Simulation summary

| formula | symmetry | case | functional | result |
|---|---|---|---|---|
| Na4Li2GeSbS2 | I4/mmm | - | vdW-DF3-opt2 | mass per unit volume 2.92 g/cm^3; ΔE vs. competing phases 123 meV atom⁻¹; electronic density of states at the Fermi level N(E_F) 0.22 per eV per atom |
| LuSc5Au6Sb8 | I-4 | - | r2SCAN meta-GGA | mass per unit volume 9.41 g/cm^3; ΔE vs. competing phases 40 meV atom⁻¹; E_coh 3.97 eV atom⁻¹ |
| LiHf2Ta3P6 | P63/mcm | - | r2SCAN meta-GGA | mass per unit volume 9.08 g/cm^3; ΔE vs. competing phases 141 meV atom⁻¹; E_coh 5.84 eV atom⁻¹; electronic density of states at the Fermi level N(E_F) 0.09 per eV per atom |
| ZrNb2 | P63/mmc | - | r²SCAN+D4 | mass per unit volume 7.69 g/cm^3; ΔE vs. competing phases 31 meV atom⁻¹; electronic density of states at the Fermi level N(E_F) 1.35 per eV per atom |
| CuSbSe | Pmn21 | - | r2SCAN meta-GGA | mass per unit volume 6.84 g/cm^3; ΔE vs. competing phases 62 meV atom⁻¹; E_coh 3.09 eV atom⁻¹; electronic density of states at the Fermi level N(E_F) 0.34 per eV per atom |
| MgBeNH | R-3m | - | rev-vdW-DF2 | mass per unit volume 2.29 g/cm^3 |
| TaSe3 | P21/m | no spin | optB86b-vdW | mass per unit volume 8.12 g/cm^3; electronic density of states at the Fermi level N(E_F) 0.268 per eV per atom |
| SnTa2MoSe3S3 | P-1 | - | r2SCAN meta-GGA | mass per unit volume 6.88 g/cm^3; ΔE vs. competing phases 11 meV atom⁻¹; E_coh 5.05 eV atom⁻¹ |
| PdPt2 | P63/mmc | - | r2SCAN meta-GGA | mass per unit volume 18.12 g/cm^3; ΔE vs. competing phases 28 meV atom⁻¹; E_coh 5.16 eV atom⁻¹; electronic density of states at the Fermi level N(E_F) 1.78 per eV per atom |
| Lu3Sc4MgIr8 | P4/mmm | - | r2SCAN meta-GGA | mass per unit volume 13.80 g/cm^3; ΔE vs. competing phases 12 meV atom⁻¹; E_coh 6.48 eV atom⁻¹; electronic density of states at the Fermi level N(E_F) 0.18 per eV per atom |
| KCaHS | R3m | - | GGA-PBEsol | mass per unit volume 2.00 g/cm^3; ΔE vs. competing phases 123 meV atom⁻¹ |
| CaPt2Be2 | I4/mmm | - | r2SCAN meta-GGA | mass per unit volume 9.56 g/cm^3; E_coh 5.00 eV atom⁻¹; electronic density of states at the Fermi level N(E_F) 0.155 per eV per atom |